Simulation summary

When the F-transfer step from adsorbed SiF3CH3 to the Mo(110) surface, SiF3CH3* → SiF2CH3* + F* is calculated with rev-vdW-DF2 (remark: not checked against measurements), the reaction energy at infinite separation of the adsorbed species is -0.69 eV.

When polar orthorhombic (Pca21) HfO2 with C on 6.25% of the cation sites (0 GPa, Hf30C2O64 quasirandom supercell, single configuration) is calculated with r2SCAN+rVV10, the mean static dielectric constant at fixed strain is 19.8, the long-axis (a) static dielectric constant, strain-clamped is 18.0, the ε22(0), electronic plus ionic, at fixed strain is 20.0 and the static dielectric tensor component ε33 at fixed strain, with 3 along the polar axis c is 21.4.

When gaseous Ir(SiH3)(CO)3 (name: tricarbonyl(silyl)iridium) is calculated with ωB97M-V//ωB97X-D3(BJ), the Ir(5d) character of the hole left by vertical ionisation is 80 %, the Ir(6s) character of the hole left by vertical ionisation is 16 % and the r.m.s. radius of the orbital that loses an electron on vertical ionisation is 1.2 Å.

We ran r2SCAN on HSE06 geometries on an osmium interstitial defect in diamond cubic Si (space group Fd-3m, no. 227) (charge -1, spin 1/2, about D2d symmetry, nucleus: Si with 4 Si at 2.35 to 2.38 Å and 1 Os at 2.70 Å, 2.7 Å from the atom with the most spin, mean of 4 alike) (remark: rough, as it's sensitive to the k-mesh; the isotropic part lacks core polarization) and found that its ²⁹Si isotropic hyperfine coupling constant is 12.8 MHz and its anisotropic part b of the silicon-29 hyperfine interaction (where A∥ = a + 2b) is 0.65 MHz.

When the reaction O-H* + SiPh(OMe)3 → O-SiPh(OMe)2* + MeOH (SiPh(OMe)3 = trimethoxy(phenyl)silane) on methylated amorphous SiO2 with 2.8 Si-CH3/nm² and 1.4 OH/nm² (model of SiOCH) (supercell area of 1.45 nm²) is calculated with r2SCAN+rVV10 (remark: one patch of a glass that a learned potential made; the slab may have a lower form), the H–O separation at the saddle point for the bond that forms is 1.09 Å, the Si–O separation at the saddle point for the bond that forms is 2.12 Å, the O–H separation at the saddle point for the bond that breaks is 1.35 Å, the Si–O separation at the saddle point for the bond that breaks is 1.78 Å, the minimum possible magnitude of the transition state's imaginary frequency is 489 cm-1 and the zero-point energy of the transition state less that of the separated reactants is 0.01 eV.

We ran PBE0-D3(BJ)//ωB97X-D3(BJ) on F atom loss from gaseous CuF(NH2) to form Cu(NH2) (remark: not checked against measurements; the double hybrid and the other functionals disagree) and found that its D_0 is 4.28 eV.

When a hydrogen interstitial defect complexed with substitutional germanium on the gallium site in beta-Ga2O3 (space group C2/m, no. 12) (charge 0, at a 4-fold site of Ga, C1 symmetry, atom: the defect's H, with 1 Ge and 1 Ga as neighbours) is calculated with r²SCAN, the highest single-atom vibrational wavenumber with all other atoms frozen is 1989 cm-1, the single-atom vibrational frequency along the axis of intermediate stiffness with all other atoms frozen is 1354 cm-1 and the lowest principal Einstein frequency of the atom with the rest of the lattice held fixed is 1086 cm-1.

We ran rev-vdW-DF2 with HSE06 band edges on a copper interstitial defect in B-Nb2O5 (atoms exchanged with reservoirs of the pure elements) (remark: a lower state may be missing; not checked against measurements) and found that its defect formation energy at mid-gap is -0.04 eV and its lowest-formation-energy charge state at midgap is 2 e.

When a C atom (bonded to 3 H and O; one of 4 alike) of intact adsorbed Hf(OMe)4 on OH-covered 4H-SiC (0001) face (one OH per topmost silicon atom) (adsorbed at an areal density of 1.02/nm²) is calculated with r2SCAN on r2SCAN+rVV10 geometries (remark: an idealized termination), the atoms-in-molecules (AIM) charge on C in the ground state is 0.52 e, the Bader charge on C in the core-hole state, including the charge of the hole is -0.57 e, the Bader electrons gained by the adsorbate upon core-hole creation (overestimates the charge transfer) is 0.11 and the CLS_max − CLS_min for C 1s over like atoms (initial state) is 0.10 eV.

When the reaction N-H* + MoCl5 → N-MoCl4* + HCl at a full inhibitor layer of benzoic acid (bound by PhCOOH + NH2* → C7H5O2* + NH3; 4.3 per nm²), less one molecule per cell, on a-Si3N4 surface bearing 4.3 NH2 groups and 4.3 NH groups per nm² (1.16 nm² supercell, gas pressure 10 Pa) is calculated with transition-state theory on r2SCAN+rVV10 (remark: not checked against measurements; its edge-sharing tetrahedra may be unusually reactive; one patch of a glass that a learned potential made; the slab has a lower form; with estimated vibrations), the activation energy of the reaction from the adsorbed state, from the local Arrhenius slope at 400 °C is 1.96 eV, the log10(ν / s⁻¹) of the reaction out of the adsorbed state at 400 °C is 10.7, the log10 of the rate constant from the adsorbed state in s⁻¹ at 400 °C is -4.0, the log10(k_−1/s⁻¹) for the reverse step at 400 °C is 8.8 and the log10 of the reaction probability per surface collision at 400 °C is -16.5.

We ran r2SCAN+rVV10 on (Zn, Zr)-codoped w-AlN with Zn on 12.5% and Zr on 12.5% of cation sites (stress-free, single Al36Zn6Zr6N48 special quasirandom structure, collective polarization reversal through the hexagonal-BN-like intermediate) (remark: this method missed its lab check; real films switch at far lower fields) and found that its intrinsic coercive field for forward switching, from the steepest slope of the energy path is 21.7 MV/cm and its backward intrinsic coercive field (maximum-slope estimate from the switching path) is 22.0 MV/cm.

We ran transition-state theory on optB88-vdW//r2SCAN+rVV10 on the reaction O-H* + HfCp2Me2 → O-Hf(C5H5)2Me* + CH4 (HfCp2Me2 = bis(cyclopentadienyl)dimethylhafnium) at a full inhibitor layer of trimethoxy(propyl)silane (bound by Si(nPr)(OMe)3 + H* → SiC5H13O2* + CH4O; 2.5 per nm²) on non-crystalline HfO2 with 6.7 surface OH groups per square nanometer (1.19 nm² supercell, gas pressure 10 Pa) (remark: not checked against measurements; from a constrained structure, not a true saddle; one patch of a glass that a learned potential made; the final products' energy is unknown; with estimated vibrations) and found that its log10 of the net rate per site in s⁻¹ at 150 °C, for this reaction in the absence of competing ones is -39.0, its log10 of the net rate per site in s⁻¹ at 250 °C, for this reaction in the absence of competing ones is -32.1 and its log10 of the net rate per site in s⁻¹ at 350 °C, for this reaction in the absence of competing ones is -27.3.